Calculated properties

* cubic Ag (100) deposited on orthorhombic RuAs₂ (101): r2SCAN+rVV10 with HSE06 band edges (remark: this method failed a lab check: a barrier's change between two metals on one substrate) electron barrier height 0.571 eV, hole barrier height 0.427 eV
* V on InGaAs2(110): DFT-r2SCAN interface energy 0.0814 J/m2
* PtSeTe on WSSe: r2SCAN+rVV10 with HSE06 band edges Ec(PtSeTe) - Ec(WSSe) -0.391 eV
* P6/mmm ThNi2(0001) on Fm-3m TiN(100): r2SCAN+rVV10 work of interfacial separation 2.50 J/m2, smallest cross-interface atomic separation 1.86 angstrom, contact potential 0.936 eV
* orthorhombic CrB (010) with a tetragonal Sn (101) overlayer, fit 2: r2SCAN+rVV10 work of interfacial separation 3.07 J/m2, smallest cross-interface atomic separation 2.59 angstrom, contact potential 0.200 eV
* O7 Pb2 Y2 [Fd-3m, cubic]: DFT-r2SCAN rigidity modulus 79 GPa, Young modulus 202 GPa
* Pa-3 SrN2O6(100) on Fm-3m KF(100): r2SCAN+rVV10 with HSE06 band edges Ev(SrN₂O₆) - Ev(KF) -1.94 eV, Ec(SrN₂O₆) - Ec(KF) -4.55 eV
* tetragonal Ba₂ZrO₄ (001) with a cubic PbS (100) overlayer: r2SCAN+rVV10 work of interfacial separation 0.942 J/m2, smallest cross-interface atomic separation 2.70 angstrom, interfacial dipole 2.23 eV
* interface of In₀.₅Ga₀.₅P with In₀.₅Al₀.₂₅Ga₀.₂₅As₀.₁₂₅P₀.₈₇₅, coherently strained to (001)-oriented GaAs: HSE06 with spin–orbit coupling Ec(In₀.₅Al₀.₂₅Ga₀.₂₅As₀.₁₂₅P₀.₈₇₅) - Ec(In₀.₅Ga₀.₅P) 0.103 eV, Ev(In₀.₅Ga₀.₅P) - Ev(In₀.₅Al₀.₂₅Ga₀.₂₅As₀.₁₂₅P₀.₈₇₅) 0.0232 eV, theoretical bandgap of In₀.₅Ga₀.₅P 1.94 eV, theoretical bandgap of In₀.₅Al₀.₂₅Ga₀.₂₅As₀.₁₂₅P₀.₈₇₅ 2.07 eV
* cubic K₂PdCl₆ (100) with a cubic TiN (100) overlayer: r2SCAN+rVV10 (remark: this method failed a lab check: work of separation) work of interfacial separation 0.538 J/m2
* tetragonal AlInAs₂ (100) [zincblende (110)] on tetragonal CuGaSe₂ (101): r2SCAN+rVV10 with HSE06 band edges Ev(AlInAs₂) - Ev(CuGaSe₂) -0.0249 eV, Ec(AlInAs₂) - Ec(CuGaSe₂) 0.00941 eV
* Fdd2 PtF4(110) on Fd-3m Si(111): r2SCAN+rVV10 work of interfacial separation 3.49 J/m2, smallest cross-interface atomic separation 1.59 angstrom, interfacial dipole 3.41 eV
* W (110) (Im-3m) deposited on rhombohedral AgScO₂ (01-12), fit 2: r2SCAN+rVV10 with HSE06 band edges (remark: this method failed a lab check: a barrier's change between two metals on one substrate) electron barrier height 1.05 eV, hole barrier height 2.48 eV
* interface of In₀.₅Ga₀.₅P with GaP, coherently strained to (001)-oriented GaAs₀.₇₅P₀.₂₅: HSE06 with spin–orbit coupling Ec(GaP) - Ec(In₀.₅Ga₀.₅P) -0.137 eV, Ev(In₀.₅Ga₀.₅P) - Ev(GaP) -0.0788 eV, theoretical bandgap of In₀.₅Ga₀.₅P 1.97 eV, theoretical bandgap of GaP 1.76 eV
* monoclinic ZrS₃ (001) on tetragonal LiOH (001): r2SCAN+rVV10 with HSE06 band edges Ev(ZrS₃) - Ev(LiOH) -0.226 eV, Ec(ZrS₃) - Ec(LiOH) -4.45 eV
* orthorhombic RuSb₂ (010) with a hexagonal Li₃N (11-20) overlayer: r2SCAN+rVV10 work of interfacial separation 1.19 J/m2, smallest cross-interface atomic separation 2.09 angstrom, interfacial dipole -3.34 eV
* cubic BaSnO₃ (100) with a hexagonal CuScO₂ (11-22) overlayer, fit 2: r2SCAN+rVV10 work of interfacial separation 2.22 J/m2, smallest cross-interface atomic separation 1.95 angstrom, interfacial dipole -0.779 eV
* hexagonal AlTi₄N₃ (0001) deposited on cubic ZrOS (110): r2SCAN+rVV10 with HSE06 band edges (remark: this method failed a lab check: a barrier's change between two metals on one substrate) electron barrier height 0.771 eV, hole barrier height 2.71 eV
* I4/mcm Ta2B(101) on P42/mnm TiO2(100): r2SCAN+rVV10 with HSE06 band edges (remark: this method failed a lab check: a barrier's change between two metals on one substrate) electron barrier height 0.454 eV, hole barrier height 2.92 eV
* Pm-3m CuAu3(111) on Pcca BiGaO3(010): r2SCAN+rVV10 with HSE06 band edges (remark: this method failed a lab check: a barrier's change between two metals on one substrate) electron barrier height 1.63 eV, hole barrier height 1.31 eV
* tetragonal Sr₃Ti₂O₇ (001) with a tetragonal OsAl₂ (001) overlayer: r2SCAN+rVV10 work of interfacial separation 1.35 J/m2, smallest cross-interface atomic separation 1.81 angstrom
* P42/nmc ZrO2(100) on P-31m CaSb2O6(10-12), fit 2: r2SCAN+rVV10 work of interfacial separation 1.83 J/m2, smallest cross-interface atomic separation 2.02 angstrom, interfacial dipole -0.877 eV
* cubic NaI (100) on tetragonal MgTa₂O₆ (100): r2SCAN+rVV10 with HSE06 band edges Ev(NaI) - Ev(MgTa₂O₆) 2.16 eV, Ec(NaI) - Ec(MgTa₂O₆) 2.18 eV
* I4/mmm MoSi2(001) on F-43m YPtSb(110): r2SCAN+rVV10 with HSE06 band edges (remark: this method failed a lab check: a barrier's change between two metals on one substrate) electron barrier height 0.744 eV, hole barrier height -0.102 eV
* Ba2MgGe2O7 [P-421m]: DFT-r2SCAN V/N 16.3 A^3/atom
* cubic MgSe (100) on orthorhombic PbZrO₃ (001): r2SCAN+rVV10 with HSE06 band edges Ev(MgSe) - Ev(PbZrO₃) 1.42 eV, Ec(MgSe) - Ec(PbZrO₃) 0.424 eV
* cubic ScNiBi (110) with a cubic TiN (100) overlayer: r2SCAN+rVV10 smallest cross-interface atomic separation 2.32 angstrom, interfacial dipole -1.12 eV
* rhombohedral CuGaO₂ (01-12) with a tetragonal AgLaOS (001) overlayer: r2SCAN+rVV10 work of interfacial separation 0.808 J/m2, smallest cross-interface atomic separation 2.38 angstrom, interfacial dipole -0.0365 eV
* cubic TiN (100) with a tetragonal SrNb₄O₆ (001) overlayer: r2SCAN+rVV10 work of interfacial separation 2.54 J/m2, smallest cross-interface atomic separation 2.11 angstrom, contact potential 0.351 eV
* orthorhombic Sb₂Se₃ (101) with a hexagonal Co (10-10) overlayer: r2SCAN+rVV10 smallest cross-interface atomic separation 2.38 angstrom, interfacial dipole -0.498 eV
* Bi (0001) deposited on TiO₂ (001) (anatase structure): r2SCAN+rVV10 with HSE06 band edges electron barrier height 0.0964 eV
* Ru (0001) deposited on Ga₂O₃ (100) (β-gallia structure): r2SCAN+rVV10 metal–substrate distance 2.33 angstrom